With r2SCAN+D3(BJ), we obtain for a neutral Hf-on-Zr antisite (site 2 of 4) in HfZr4Se7Te3 in P3m1, trigonal (45-atom simulation cell, with respect to the elemental phases) a defect formation energy of 0.16 eV.
With DFT-PBEsol, we obtain for substitutional S on the N site (next to 1 Hf and 5 Zr) in HfZr3N2 in Amm2, orthorhombic (1-in-8 replacement) a ΔE_sub of 1.31 eV.
Calculations on a (110) slab of Fe2IrAl3 in P4/mmm, tetragonal (6.2 Å thick film) with DFT-PBEsol yield a net magnetization of 0.55 μ_B/atom.
Calculations on CuAg2Sn3Sb3 in R3 with hybrid DFT (HSE06) yield a D(E) averaged from about 0.4 eV below to about 0.4 eV above EF of 0.382 states/eV per atom.
Calculations on a (11-20) slab of PdNiIn3 in P-3m1, trigonal (6.7 Å thick film) with DFT (r2SCAN) (remark: doubtful) yield a D(E) averaged from about 0.2 eV below to about 0.2 eV above EF of 0.446 states/eV per atom.
With optPBE-vdW, we obtain for a neutral Sc vacancy (next to 5 Cl and 1 Ni) in Sc7NiCl12 in R-3, rhombohedral (40-atom supercell) a cell spin magnetic moment of 1 μB and a max. atomic spin moment ms of 0.366 μB.
With DFT (r2SCAN), we obtain for a neutral O vacancy (site 2 of 2) in ScV2AlO6 in R3, rhombohedral (40-atom simulation cell, with respect to the elemental phases) (remark: doubtful: the run may have ended in a false, metastable or unconverged electronic or spin state) a defect formation energy of 5.88 eV.
Calculations on a (111) slab of Cs2UBr6 in Fm-3m, cubic (19.1 Å thick film) with DFT-PBEsol yield an E_surf of 0.04 J/m^2.
Calculations on Zn6Sb3AsO12 in Pc, monoclinic with DFT (r2SCAN) yield a CBM effective mass of 2.33 m₀.
Calculations on the (100) surface of CaPdGa2Ge in I4mm (4.1 Å film) with r2SCAN+SOC yield a work function Φ of 3.67 eV.
Calculations on a (11-20) slab of Sc4GaC2Bi in P-6m2, hexagonal (5.0 Å thick film) with PET-OMat-S (machine-learned potential) yield an E_surf of 1.29 J/m^2.
Calculations on substitutional Br on the Te site (4-fold site) in Sc3Te4 in Pbam, orthorhombic (1-in-16 replacement) with OFR2 (remark: doubtful: it includes the strain energy of another functional's geometry) yield a ΔE_sub of -0.33 eV.
Calculations on a (10-10) slab of Y3PtAu2In3 in P-62m, hexagonal (6.6 Å thick film) with r2SCAN+SOC (remark: doubtful: it includes the strain energy of another functional's geometry) yield an E_surf of 1.43 J/m^2.
With MS1, we obtain for Hf2PtS3Se3 in Cm, monoclinic (remark: doubtful: it includes the strain energy of another functional's geometry) a formation enthalpy of -1.06 eV/atom.
Calculations on substitutional Fe on the Pt site in YPt2Cu in P4/mmm, tetragonal (1-in-16 replacement) with DFT (r2SCAN) yield a ΔE_sub of 2.41 eV.
Calculations on a (010) slab of NiWO4 in P2_1/c, monoclinic (9.3 Å thick film) with BEEF-vdW yield a max. atomic spin moment ms of 1.571 μB.